Computed values

Compound & Space group & Theory & Result & expt. \\
\hline
Sr4Fe3MoO12 & P4/mmm & r²SCAN+U shifted to the HSE06 gap & RI at 589 nm (polarization ⊥ c) 1.95; refractive index at 589 nm for light polarized along c 2.60 & - \\
ScNiSr3O6 & C2/c & r²SCAN+U shifted to the HSE06 gap & index of refraction at 589 nm for light polarized 13° from the c-axis 2.01; index of refraction along b at a wavelength of 589 nm 2.10; RI at 589 nm (vibration direction 17° from a) 2.33 & - \\
Na3Sr2TcO6 & C2/m & r²SCAN shifted to the HSE06 gap & index of refraction at 589 nm for light polarized 5° from the c-axis 0.02; index of refraction at 29° to the b-axis for a wavelength of 589 nm 1.34; RI at 589 nm (vibration direction 33° from a) 1.99 & - \\
silicon disulfide & P21/c & r²SCAN+rVV10 shifted to the HSE06 gap & RI at 589 nm (vibration direction 8° from a) 2.15; index of refraction along b at a wavelength of 589 nm 2.27; 589 nm index of refraction with vibration direction nearly normal to (001) 2.30 & - \\
SnPbCd2Rb4 & Amm2 & r²SCAN shifted to the HSE06 gap & refractive index na at 589 nm 4.40; index of refraction along b at a wavelength of 589 nm 2.35; refractive index at 589 nm for light polarized along c 4.90 & - \\
ordered Hf0.5Ti0.5S3 & Pm & r²SCAN+rVV10 shifted to the HSE06 gap & refractive index n for 589 nm light polarised normal to (001) 3.00; refractive index na at 589 nm 3.30; index of refraction along b at a wavelength of 589 nm 3.42 & - \\
Ba2PbAs2O8 & R-3m & r²SCAN shifted to the HSE06 gap & RI at 589 nm (polarization ⊥ c) 1.93; refractive index at 589 nm for light polarized along c 1.96 & - \\
TcMg2CaN4 & Pmn21 & r²SCAN shifted to the HSE06 gap & refractive index na at 589 nm 1.37; index of refraction along b at a wavelength of 589 nm 1.79; refractive index at 589 nm for light polarized along c 1.80 & - \\
TlRu(SO4)2 & R-3 & r²SCAN shifted to the HSE06 gap & RI at 589 nm (polarization ⊥ c) 1.90; refractive index at 589 nm for light polarized along c 1.87 & - \\
AgLa3SiSe7 & P63 & r²SCAN shifted to the HSE06 gap & RI at 589 nm (polarization ⊥ c) 2.96; refractive index at 589 nm for light polarized along c 2.89 & - \\
CuCsS6 & P-1 & r²SCAN+rVV10 shifted to the HSE06 gap & RI at 589 nm (vibration direction 12° from a) 2.25; index of refraction at 589 nm for light polarized 16° from the c-axis 2.61; RI (λ = 589 nm, close to the ac-plane normal) 2.88 & - \\
calcium tungstate & P21/c & r²SCAN shifted to the HSE06 gap & index of refraction along b at a wavelength of 589 nm 2.29; RI at 589 nm (vibration direction 36° from a) 2.32; index of refraction at 589 nm for light polarized 54° from the c-axis 2.41 & CaWO4 (I41/a): refractive index 1.9181 (at 589.3 nm, in the basal plane) \\
C18H13NO4 & P-1 & r²SCAN+rVV10 shifted to the HSE06 gap & RI at 589 nm (vibration direction 36° from a) 1.70; index of refraction at 589 nm for light polarized 26° from the c-axis 1.84; index of refraction at 38° to the b-axis for a wavelength of 589 nm 2.05 & - \\
PuKBr6 & R-3 & r²SCAN+rVV10 shifted to the HSE06 gap & RI at 589 nm (polarization ⊥ c) 2.09; refractive index at 589 nm for light polarized along c 1.81 & - \\
FeH10C8O12 & P-1 & r²SCAN+U+rVV10 shifted to the HSE06 gap & index of refraction at 41° to the b-axis for a wavelength of 589 nm 1.50; index of refraction at 589 nm for light polarized 41° from the c-axis 2.05; index of refraction at 589 nm for light polarized 50° from the c-axis 2.16 & - \\
C15H15NSe2 & P-1 & r²SCAN+rVV10 shifted to the HSE06 gap & index of refraction at 589 nm for light polarized 33° from the c-axis 1.72; index of refraction at 60° to the b-axis for a wavelength of 589 nm 1.96; RI at 589 nm (vibration direction 36° from a) 2.08 & - \\